scandium nickel silicide (ScNi2Si) [P6_3/mmc], V_Sc^{0}, 32-atom host supercell / DFT (r2SCAN) / electronic DOS in a window of about ±0.4 eV centered on the Fermi energy: 0.523 states/eV per atom
Sc-Ag-Zn compound ScAg3Zn2 [P6_3/mmc] / optPBE-vdW (remark: doubtful: it includes the strain energy of another functional's geometry) / enthalpy of formation: -0.2 eV per atom
Hf2NiGeSi(010) [C2/m], 7.7 Å slab / DFT (r2SCAN) / average nearest-neighbor distance: 2.470 angstrom / slab thickness between the outermost nuclei: 6.117 angstrom / shortest interatomic distance d_min: 2.199 angstrom
titanium copper silicide (Ti3Cu4Si2) [P-62m], (10-10)-oriented surface, 15.7 Å slab / DFT (r2SCAN) / computed energy band gap: 0.0 eV
lanthanum silver antimonide (LaAg3Sb2) [P-3m1] / AM05 / computed HOMO-LUMO energy gap ΔE_HL: 0.000 eV
V-Mo compound V5Mo3 [P4/mmm], W_Mo (site 2 of 2), substitution level 1/12 / DFT (r2SCAN) / electronic DOS in a window of about ±0.4 eV centered on the Fermi energy: 1.082 states/eV per atom
NbSe2Br2 [C2/m] / vdW-DF-cx / computed maximum gap around the Fermi energy: 0.882 eV / computed HOMO-LUMO energy gap ΔE_HL: 0.882 eV
CaY2ZrO6 [R3], Lu substituting for Y (site 2 of 2), 1 in 8 / MGGAC / computed maximum gap around the Fermi energy: 5.347 eV / computed HOMO-LUMO energy gap ΔE_HL: 5.347 eV
L12 NbRu3(311), 3.5 Å slab / hybrid DFT (HSE06) / computed energy band gap: 0.0 eV; vs experimental value: bulk NbRu3 (phase not stated): band gap 0 eV (a metal, no gap)
Co-Ni compound CoNi [P-3m1], V_Ni^{0}, 36-atom host supercell / PBEsol+DMFT / largest long-lived d-shell local moment in the paramagnetic state: 0.877 μB / largest instantaneous d-shell moment m_inst: 1.655 μB
BaGa2B2O7 [R32] / DFT (r2SCAN) / energy at which optical absorption first reaches 10 per micrometre: 6.290 eV / optical reflectivity at a wavelength of 589 nm: 5.646 % / index of refraction n for 589 nm light: 1.623 / absorption index k at 589 nm: 0.000 / index of refraction n for 193 nm light: 1.913 / absorption index k at 193 nm: 0.179
InAlAsSb [P3m1], Mg substituting for In (next to 1 As and 3 Sb), 1 in 8 / hybrid DFT (HSE06) / substitution energy E_sub: -0.1 eV
tin mercury sulfide (SnHgS2) [R-3m] / DFT-PBEsol / lowest zone-center optical phonon frequency (negative if imaginary): 20.54 cm^-1
Pd-Ni-Sn compound PdNiSn4 [P2_1/c] / HSE03 / electronic DOS in a window of about ±0.4 eV centered on the Fermi energy: 0.308 states/eV per atom
iron nickel telluride (Fe2NiTe2), substitutional vanadium on the Fe site in a sheet, substitution level 1/8 / DFT (r2SCAN) (remark: doubtful) / substitution energy E_sub: -0.8 eV
PtNi2Cu3 [P3m1], (11-20) surface, 7.8 Å film / DFT-PBEsol / electronic DOS in a window of about ±0.2 eV centered on the Fermi energy: 1.038 states/eV per atom / spin polarization ratio near the Fermi energy: -46.48 % / largest local magnetic moment (spin contribution): 0.680 μB